At the harmonic transition-state theory on r²SCAN+rVV10//rev-vdW-DF2 level, the reaction Ru(C2H5)Cp(CO)2* + H* → RuCp(CO)2* + C2H6* on Ru(0001) precovered with 10.1 H per nm² (1.59 nm² cell) (remark: the same calculation in rev-vdW-DF2 missed its lab check on clean surfaces' barriers; the barrier may be too high, as the path starts above the reactants' lowest state; the search may have missed a lower arrangement of the layer; may be too fast, as any rise to the separated fragments isn't counted) shows a log10 k_fwd (s⁻¹ per site, unit coverages) at 200 °C of 0.6, a log10 k_fwd (s⁻¹ per site, unit coverages) at 300 °C of 2.8 and a log10 k_fwd (s⁻¹ per site, unit coverages) at 400 °C of 4.4.
According to harmonic transition-state theory on optB88-vdW//rev-vdW-DF2, SiF₂CH₃* → CH₃* + SiF₂* on the Si-terminated C49-TiSi₂(021) surface (a < c < b) (remark: the same calculation in rev-vdW-DF2 missed its lab check on barriers) has a decadic logarithm of the forward rate coefficient in s⁻¹ at 200 °C of -1.1, a decadic logarithm of the forward rate coefficient in s⁻¹ at 300 °C of 1.2, a decadic logarithm of the forward rate coefficient in s⁻¹ at 400 °C of 2.9 and a log10 of the site-normalized backward rate constant in s⁻¹ at unit coverages, 300 °C of 1.1.
At the harmonic transition-state theory on r²SCAN+rVV10//rev-vdW-DF2 level, the reaction NH2* → NH* + H* on Si-terminated TiSi(210) (axes b < c < a) (remark: the same calculation in rev-vdW-DF2 missed its lab check on barriers) shows a decadic logarithm of the forward rate coefficient in s⁻¹ at 200 °C of 4.6, a decadic logarithm of the forward rate coefficient in s⁻¹ at 300 °C of 6.1, a decadic logarithm of the forward rate coefficient in s⁻¹ at 400 °C of 7.2 and a log10 of the site-normalized backward rate constant in s⁻¹ at unit coverages, 300 °C of 0.8.
According to harmonic transition-state theory on optB88-vdW//rev-vdW-DF2, CCHCHCHCHCC* → CCHCHCCHCC* + H* on Mo(110) (remark: the same calculation in rev-vdW-DF2 missed its lab check on barriers) has a decadic logarithm of the forward rate coefficient in s⁻¹ at 200 °C of 7.6, a decadic logarithm of the forward rate coefficient in s⁻¹ at 300 °C of 8.6, a decadic logarithm of the forward rate coefficient in s⁻¹ at 400 °C of 9.4 and a log10 of the site-normalized backward rate constant in s⁻¹ at unit coverages, 300 °C of 5.2.
At the harmonic transition-state theory on optB88-vdW//rev-vdW-DF2 level, the reaction chain-C6* → CCCC* + C2* on Si-terminated tetragonal MoSi2(112) (chain-C6: a chain of bare carbon atoms) (remark: the same calculation in rev-vdW-DF2 missed its lab check on barriers) shows a decadic logarithm of the forward rate coefficient in s⁻¹ at 200 °C of -10.2, a decadic logarithm of the forward rate coefficient in s⁻¹ at 300 °C of -5.9, a decadic logarithm of the forward rate coefficient in s⁻¹ at 400 °C of -2.9 and a log10 of the site-normalized backward rate constant in s⁻¹ at unit coverages, 300 °C of 4.1.
At the harmonic transition-state theory on r²SCAN+rVV10//rev-vdW-DF2 level, HCOO* → CO₂* + H* on Ir(211) (remark: the same calculation in rev-vdW-DF2 missed its lab check on barriers; a much lower path may exist) shows a decadic logarithm of the forward rate coefficient in s⁻¹ at 200 °C of 1.5, a decadic logarithm of the forward rate coefficient in s⁻¹ at 300 °C of 3.6, a decadic logarithm of the forward rate coefficient in s⁻¹ at 400 °C of 5.0 and a log10 of the site-normalized backward rate constant in s⁻¹ at unit coverages, 300 °C of 3.1.
According to harmonic transition-state theory on r²SCAN+rVV10//rev-vdW-DF2, the reaction Al(CH3CH(CH2)CH3)(acac)* → Al(acac)* + CH3CH(CH2)CH3* on Al-terminated θ-CuAl2(001) (acac: acetylacetonate) (remark: the same calculation in rev-vdW-DF2 missed its lab check on barriers) has a decadic logarithm of the forward rate coefficient in s⁻¹ at 200 °C of -1.5, a decadic logarithm of the forward rate coefficient in s⁻¹ at 300 °C of 1.3 and a decadic logarithm of the forward rate coefficient in s⁻¹ at 400 °C of 3.2.
According to harmonic transition-state theory on r²SCAN+rVV10//rev-vdW-DF2, O₂(ads) → 2 O(ads) on mixed-terminated (Co/Si) CoSi(100) (remark: the same calculation in rev-vdW-DF2 missed its lab check on barriers; it probably has a faster way to split; the slab's lower magnetic state isn't used) has a decadic logarithm of the forward rate coefficient in s⁻¹ at 200 °C of 10.9, a decadic logarithm of the forward rate coefficient in s⁻¹ at 300 °C of 11.3, a decadic logarithm of the forward rate coefficient in s⁻¹ at 400 °C of 11.6, a log10 of the site-normalized backward rate constant in s⁻¹ at unit coverages, 300 °C of -19.7 and a log₁₀ of the surface reaction probability per collision from the gas phase at 300 °C of 0.0.
According to harmonic transition-state theory on optB88-vdW//rev-vdW-DF2, SiH₃F* → SiH₂F* + H* on the Si-terminated Mo₅Si₃(110) surface (remark: the same calculation in rev-vdW-DF2 missed its lab check on barriers; the barrier may be too low, as DFT didn't follow the whole path; it probably has a faster way to split) has a decadic logarithm of the forward rate coefficient in s⁻¹ at 200 °C of 12.8, a decadic logarithm of the forward rate coefficient in s⁻¹ at 300 °C of 12.8, a decadic logarithm of the forward rate coefficient in s⁻¹ at 400 °C of 12.8, a log10 of the site-normalized backward rate constant in s⁻¹ at unit coverages, 300 °C of 6.4 and a log₁₀ of the surface reaction probability per collision from the gas phase at 300 °C of 0.0.
At the harmonic transition-state theory on r²SCAN+rVV10//rev-vdW-DF2 level, the reaction Rh(acac)* + O* → Rh* + CH3C(O)2CHC(CH3)O* on Rh(111) (acac: acetylacetonate) (remark: the same calculation in rev-vdW-DF2 missed its lab check on barriers; the saddle is only one stage's, and another may be higher; DFT didn't follow the whole path; the slab's lower magnetic state isn't used) shows a log10 k_fwd (s⁻¹ per site, unit coverages) at 200 °C of -2.8, a log10 k_fwd (s⁻¹ per site, unit coverages) at 300 °C of -0.2, a log10 k_fwd (s⁻¹ per site, unit coverages) at 400 °C of 1.7 and a log10 of the site-normalized backward rate constant in s⁻¹ at unit coverages, 300 °C of 10.1.
At the harmonic transition-state theory on optB88-vdW//rev-vdW-DF2 level, the reaction Ir(cyclo[CCHCHCHCH])(C2H4)2* → Ir(C2H4)2* + cyclo[CCHCHCHCH]* on Si-terminated IrSi(011) (axes b < a < c) (remark: the same calculation in rev-vdW-DF2 missed its lab check on barriers) shows a decadic logarithm of the forward rate coefficient in s⁻¹ at 200 °C of 3.0, a decadic logarithm of the forward rate coefficient in s⁻¹ at 300 °C of 4.8, a decadic logarithm of the forward rate coefficient in s⁻¹ at 400 °C of 6.1 and a log10 of the site-normalized backward rate constant in s⁻¹ at unit coverages, 300 °C of 3.2.
According to harmonic transition-state theory on RPBE//rev-vdW-DF2, *CH₃NCH₂O + *O → *CH₃NCHO + *OH on Cu(111) has a log10 k_fwd (s⁻¹ per site, unit coverages) at 200 °C of 7.3, a log10 k_fwd (s⁻¹ per site, unit coverages) at 300 °C of 8.4, a log10 k_fwd (s⁻¹ per site, unit coverages) at 400 °C of 9.2 and a log10 of the site-normalized backward rate constant in s⁻¹ at unit coverages, 300 °C of -6.8.
According to harmonic transition-state theory on rev-vdW-DF2, the reaction SiIN(C(CH3)(NCH3))(CH3)* → SiN(C(CH3)(NCH3))(CH3)* + I* on Sc/Si-terminated ScSi(010) (axes c < a < b) (remark: this method missed its lab check on barriers; the program warned about an electronic state; the barrier may be far too high, as the path may not begin at the reactant's lowest pose) has a decadic logarithm of the forward rate coefficient in s⁻¹ at 200 °C of -0.2, a decadic logarithm of the forward rate coefficient in s⁻¹ at 300 °C of 2.0, a decadic logarithm of the forward rate coefficient in s⁻¹ at 400 °C of 3.5 and a log10 of the site-normalized backward rate constant in s⁻¹ at unit coverages, 300 °C of -9.6.
According to harmonic transition-state theory on rev-vdW-DF2, the reaction WCp2* + O* → W(cyclo[CCHCHCHCH])(Cp)* + OH* on W(110) (remark: this method missed its lab check on barriers) has a log10 k_fwd (s⁻¹ per site, unit coverages) at 200 °C of -4.5, a log10 k_fwd (s⁻¹ per site, unit coverages) at 300 °C of -1.5, a log10 k_fwd (s⁻¹ per site, unit coverages) at 400 °C of 0.6 and a log10 of the site-normalized backward rate constant in s⁻¹ at unit coverages, 300 °C of 3.3.
At the harmonic transition-state theory on rev-vdW-DF2 level, the reaction Ti(N(CH3)2)(NH3)* → Ti(N(CH3)2)(NH2)* + H* on N/Ti-terminated TiN(100) (remark: this method missed its lab check on barriers; the barrier may be too low, as DFT didn't follow the whole path) shows a decadic logarithm of the forward rate coefficient in s⁻¹ at 200 °C of 10.1, a decadic logarithm of the forward rate coefficient in s⁻¹ at 300 °C of 10.6, a decadic logarithm of the forward rate coefficient in s⁻¹ at 400 °C of 10.9 and a log10 of the site-normalized backward rate constant in s⁻¹ at unit coverages, 300 °C of 3.5.
At the harmonic transition-state theory on optB88-vdW//rev-vdW-DF2 level, the AlH₃Cl* + RhCl₂* → AlH₂Cl* + RhHCl₂* step on the (110) surface of RhAl with mixed Al/Rh termination (remark: the same calculation in rev-vdW-DF2 missed its lab check on barriers; only an estimate, as no saddle converged; further bonds break past the saddle) shows a log10 k_fwd (s⁻¹ per site, unit coverages) at 200 °C of 5.8, a log10 k_fwd (s⁻¹ per site, unit coverages) at 300 °C of 7.0, a log10 k_fwd (s⁻¹ per site, unit coverages) at 400 °C of 7.9 and a log10 of the site-normalized backward rate constant in s⁻¹ at unit coverages, 300 °C of 5.1.
At the harmonic transition-state theory on rev-vdW-DF2 level, MoO(NH₂)Cl* decomposition to MoO(NH₂)* + Cl* over Mo/N-terminated β-Mo₂N(001) (remark: this method missed its lab check on barriers) shows a decadic logarithm of the forward rate coefficient in s⁻¹ at 200 °C of 12.2, a decadic logarithm of the forward rate coefficient in s⁻¹ at 300 °C of 12.3, a decadic logarithm of the forward rate coefficient in s⁻¹ at 400 °C of 12.4 and a log10 of the site-normalized backward rate constant in s⁻¹ at unit coverages, 300 °C of 9.8.
According to harmonic transition-state theory on rev-vdW-DF2, Al* + TaF₅* → AlF* + TaF₄* on Al-terminated Al₃Ta(110) (remark: this method missed its lab check on barriers) has a log10 k_fwd (s⁻¹ per site, unit coverages) at 200 °C of 6.4, a log10 k_fwd (s⁻¹ per site, unit coverages) at 300 °C of 7.7, a log10 k_fwd (s⁻¹ per site, unit coverages) at 400 °C of 8.5 and a log10 of the site-normalized backward rate constant in s⁻¹ at unit coverages, 300 °C of 6.8.
At the harmonic transition-state theory on rev-vdW-DF2 level, the dissociation step *CHCCHC → *CCHC + *CH on the (111) facet of Ni (remark: this method missed its lab check on barriers) shows a decadic logarithm of the forward rate coefficient in s⁻¹ at 200 °C of -0.2, a decadic logarithm of the forward rate coefficient in s⁻¹ at 300 °C of 2.1, a decadic logarithm of the forward rate coefficient in s⁻¹ at 400 °C of 3.7 and a log10 of the site-normalized backward rate constant in s⁻¹ at unit coverages, 300 °C of 5.7.
According to harmonic transition-state theory on optB88-vdW//rev-vdW-DF2, CH₂C(CH₂)NH₂* → CH₂C(CH₂)NH* + H* on the Si-terminated NiSi₂(111) surface (remark: the same calculation in rev-vdW-DF2 missed its lab check on barriers) has a decadic logarithm of the forward rate coefficient in s⁻¹ at 200 °C of 6.5, a decadic logarithm of the forward rate coefficient in s⁻¹ at 300 °C of 7.6, a decadic logarithm of the forward rate coefficient in s⁻¹ at 400 °C of 8.4 and a log10 of the site-normalized backward rate constant in s⁻¹ at unit coverages, 300 °C of 4.1.
At the harmonic transition-state theory on rev-vdW-DF2 level, the reaction SiCl4* → SiCl3* + Cl* on Si-terminated Mo3Si(110) (remark: this method missed its lab check on barriers; DFT didn't follow the whole path) shows a decadic logarithm of the forward rate coefficient in s⁻¹ at 200 °C of 9.4, a decadic logarithm of the forward rate coefficient in s⁻¹ at 300 °C of 9.9, a decadic logarithm of the forward rate coefficient in s⁻¹ at 400 °C of 10.2, a log10 of the site-normalized backward rate constant in s⁻¹ at unit coverages, 300 °C of -0.5 and a log₁₀ of the surface reaction probability per collision from the gas phase at 300 °C of -2.4.
At the harmonic transition-state theory on rev-vdW-DF2 level, AlH(CH₂CHCH₂)(a) → Al(CH₂CHCH₂)(a) + H(a) on NiAl(110)-Al/Ni (remark: this method missed its lab check on barriers) shows a decadic logarithm of the forward rate coefficient in s⁻¹ at 200 °C of 12.4, a decadic logarithm of the forward rate coefficient in s⁻¹ at 300 °C of 12.6, a decadic logarithm of the forward rate coefficient in s⁻¹ at 400 °C of 12.7 and a log10 of the site-normalized backward rate constant in s⁻¹ at unit coverages, 300 °C of 11.3.
According to harmonic transition-state theory on RPBE//rev-vdW-DF2, the reaction Co(CO)* → Co* + CO* on Si-terminated CoSi2(111) precovered with 2.7 Co per nm² (1.12 nm² cell) (remark: only an estimate, as no saddle converged) has a decadic logarithm of the forward rate coefficient in s⁻¹ at 200 °C of -0.8, a decadic logarithm of the forward rate coefficient in s⁻¹ at 300 °C of 1.4 and a decadic logarithm of the forward rate coefficient in s⁻¹ at 400 °C of 3.0.
According to harmonic transition-state theory on rev-vdW-DF2, the reaction (Cp)* → cyclo[CCHCHCHCH]* + H* on Ni/Si-terminated NiSi(010) (axes b < a < c) (remark: this method missed its lab check on barriers; a much lower path may exist) has a decadic logarithm of the forward rate coefficient in s⁻¹ at 200 °C of -0.6, a decadic logarithm of the forward rate coefficient in s⁻¹ at 300 °C of 2.1, a decadic logarithm of the forward rate coefficient in s⁻¹ at 400 °C of 3.9 and a log10 of the site-normalized backward rate constant in s⁻¹ at unit coverages, 300 °C of 2.9.
According to harmonic transition-state theory on r²SCAN+rVV10//rev-vdW-DF2, the reaction Al(EtCp)(CH3)* → Al(CH3)* + (EtCp)* on Al-terminated RuAl(100) (remark: the same calculation in rev-vdW-DF2 missed its lab check on barriers; only an estimate, as no saddle converged) has a decadic logarithm of the forward rate coefficient in s⁻¹ at 200 °C of -0.6, a decadic logarithm of the forward rate coefficient in s⁻¹ at 300 °C of 1.8, a decadic logarithm of the forward rate coefficient in s⁻¹ at 400 °C of 3.5 and a log10 of the site-normalized backward rate constant in s⁻¹ at unit coverages, 300 °C of 5.7.
According to harmonic transition-state theory on optB88-vdW//rev-vdW-DF2, the bond scission of adsorbed SiF₃CH₃ that gives CH₃* and SiF₃* on the Si-terminated (101̄2) surface of NbSi₂ (remark: the same calculation in rev-vdW-DF2 missed its lab check on barriers; the surface itself rearranges; a much lower path may exist; DFT didn't follow the whole path) has a decadic logarithm of the forward rate coefficient in s⁻¹ at 200 °C of -1.8, a decadic logarithm of the forward rate coefficient in s⁻¹ at 300 °C of 0.4, a decadic logarithm of the forward rate coefficient in s⁻¹ at 400 °C of 2.0, a log10 of the site-normalized backward rate constant in s⁻¹ at unit coverages, 300 °C of -0.8 and a log₁₀ of the surface reaction probability per collision from the gas phase at 300 °C of -11.8.
According to harmonic transition-state theory on RPBE//rev-vdW-DF2, the reaction AlCl2F* → AlClF* + Cl* on Al/Co-terminated CoAl(110) has a decadic logarithm of the forward rate coefficient in s⁻¹ at 200 °C of 11.7, a decadic logarithm of the forward rate coefficient in s⁻¹ at 300 °C of 11.9, a decadic logarithm of the forward rate coefficient in s⁻¹ at 400 °C of 12.0, a log10 of the site-normalized backward rate constant in s⁻¹ at unit coverages, 300 °C of 10.1 and a log₁₀ of the surface reaction probability per collision from the gas phase at 300 °C of 0.0.